1. the second intermediate in the aqueous cleavage of the Si-N bond of Si(OH)3-NHSiH3 (a cluster model of silicon nitride) by OH⁻, 2 further explicit waters, etchant at 1 mol/L, associative path; at this point: adduct: B3LYP-D4/C-PCM Si(central)–N(leaving) bond length 2.069 Å